r²SCAN+rVV10 predicts that orthorhombic Al2BN3 [Amm2] has a volume per atom of 11.0 Å³/atom.

DFT-PBEsol gives the rhombohedral CuNiCa2(11-20) surface [R3m] (8.1 Å thick film) a WF of 3.12 eV.

DFT-PBEsol predicts that a neutral silver antisite on the zinc site in monoclinic ZnAgPd3 [C2/m] (30-atom supercell) has a mean density of states in a window of roughly ±0.4 eV centred on E_F of 0.570 states/eV per atom.

DFT-r2SCAN predicts that a slab model of the (110) surface of Zn2Ba3Ge4 (~8 Å thick, indexed on the ordered crystal's axes, outermost Zn replaced by Mg) has a WF of 2.66 eV.